First-principles data

At the DFT-r2SCAN level, Au$_{2}$TaTi$_{5}$ in P$\bar{4}$m2 shows a density of 10.18 g cm⁻³, a mean nearest-neighbor separation of 2.618 Å, a length of lattice vector a of 5.095 Å, a unit-cell parameter c of 5.118 Å and a mean distance between the tantalum site and the 14 closest atoms of 2.964 Å.
At the DFT-r2SCAN level, TiO$_{3}$ in P6$_{3}$/mmc shows a density of 2.865 g cm⁻³, a mean nearest-neighbor separation of 1.913 Å, a length of lattice vector a of 5.601 Å, a unit-cell parameter c of 4.091 Å and a mean distance between the titanium site and the 6 closest atoms of 1.913 Å.
According to DFT-r2SCAN, InCuAu$_{4}$ in C2/m has a density of 15.55 g cm⁻³, a mean nearest-neighbor separation of 2.824 Å, a length of lattice vector a of 4.887 Å, a lattice constant b of 9.081 Å, a unit-cell parameter c of 4.828 Å and a conventional unit-cell parameter β of 105.6 deg.
At the DFT-r2SCAN level, LaNbSi3 in P63/mmc shows a density of 5.367 g cm⁻³, a mean nearest-neighbor separation of 2.601 Å, a length of lattice vector a of 6.222 Å, a unit-cell parameter c of 5.833 Å and a mean distance between the niobium site and the 8 closest atoms of 2.710 Å.
At the DFT-HSE06 level, ordered Sc$_{0.4}$Ga$_{0.4}$In$_{0.2}$N in Immm shows a density of 6.340 g cm⁻³, a mean nearest-neighbor separation of 2.158 Å, a length of lattice vector a of 3.132 Å, a lattice constant b of 4.469 Å, a unit-cell parameter c of 15.50 Å and a mean Sc–neighbor distance (6 nearest neighbors) of 2.216 Å.
According to DFT-r2SCAN, Ga$_{3}$V$_{2}$ in C2/m has a density of 7.243 g cm⁻³, a mean nearest-neighbor separation of 2.603 Å, a length of lattice vector a of 9.070 Å, a lattice constant b of 3.399 Å, a unit-cell parameter c of 6.312 Å and a conventional unit-cell parameter β of 132.9 deg.
At the DFT-HSE06 level, InAgSeTe in Cc shows a density of 5.723 g cm⁻³, a mean nearest-neighbor separation of 2.678 Å, a length of lattice vector a of 8.978 Å, a lattice constant b of 8.983 Å, a unit-cell parameter c of 7.571 Å and a conventional unit-cell parameter β of 125.3 deg.
According to DFT-HSE06, Ca$_{3}$Sr$_{2}$BaAs$_{6}$ in R32 has a density of 4.107 g cm⁻³, a mean nearest-neighbor separation of 2.833 Å, a length of lattice vector a of 8.180 Å, a unit-cell parameter c of 18.47 Å, a mean Ba–neighbor distance (6 nearest neighbors) of 3.303 Å and a mean Sr–neighbor distance (6 nearest neighbors) of 3.254 Å.
At the DFT-r2SCAN level, ZnAu$_{2}$Y$_{2}$ in Cmmm shows a density of 9.425 g cm⁻³, a mean nearest-neighbor separation of 2.782 Å, a length of lattice vector a of 4.429 Å, a lattice constant b of 14.13 Å, a unit-cell parameter c of 3.586 Å and a mean distance between the zinc site and the 2 closest atoms of 2.653 Å.
At the DFT-HSE06 level, MgWO$_{4}$ (magnesium tungstate) in I4$_{1}$/a shows a density of 6.862 g cm⁻³, a mean nearest-neighbor separation of 1.855 Å, a length of lattice vector a of 4.928 Å, a unit-cell parameter c of 10.85 Å and a mean distance between the magnesium site and the 8 closest atoms of 2.269 Å. In the lab, MgWO4 (P2/c) shows a density of 6.89 g/cm³.
At the DFT-r2SCAN level, Zr2CS in R3m shows a density of 6.069 g cm⁻³, a mean nearest-neighbor separation of 2.408 Å, a length of lattice vector a of 3.410 Å, a unit-cell parameter c of 18.46 Å and a mean distance between the zirconium site and the 3 closest atoms of 2.329 Å. As measured, Zr2CS (P63/mmc) has a density of 6.2 g/cm³ (theoretical density from lattice parameters).
According to DFT-r2SCAN, Nb$_{2}$WTa$_{2}$ in I4mm has a density of 13.86 g cm⁻³, a mean nearest-neighbor separation of 2.816 Å, a length of lattice vector a of 3.263 Å, a unit-cell parameter c of 16.46 Å and a mean distance between the niobium site and the 8 closest atoms of 2.843 Å.
At the rVV10 level, SiSH$_{2}$ in Cm shows a density of 1.452 g cm⁻³, a mean nearest-neighbor separation of 1.547 Å, a length of lattice vector a of 5.802 Å, a lattice constant b of 3.349 Å, a conventional unit-cell parameter β of 106.9 deg and a mean distance between the silicon site and the 3 closest atoms of 2.344 Å.
At the DFT-r2SCAN level, AlRuMg in Pmmm shows a density of 4.618 g cm⁻³, a mean nearest-neighbor separation of 2.577 Å, a length of lattice vector a of 2.898 Å, a lattice constant b of 4.061 Å, a unit-cell parameter c of 4.655 Å and a mean distance between the aluminum site and the 4 closest atoms of 2.494 Å.
According to DFT-r2SCAN, Al$_{3}$Ni$_{2}$Sr in P6/mmm has a density of 4.622 g cm⁻³, a mean nearest-neighbor separation of 2.631 Å, a length of lattice vector a of 5.505 Å, a unit-cell parameter c of 3.915 Å and a mean distance between the nickel site and the 6 closest atoms of 2.521 Å.
At the DFT-r2SCAN level, ordered Cd$_{0.5}$Mg$_{0.5}$S$_{0.5}$Se$_{0.5}$ in P3m1 shows a density of 3.988 g cm⁻³, a mean nearest-neighbor separation of 2.536 Å, a length of lattice vector a of 4.187 Å, a unit-cell parameter c of 20.38 Å and a mean distance between the magnesium site and the 4 closest atoms of 2.543 Å.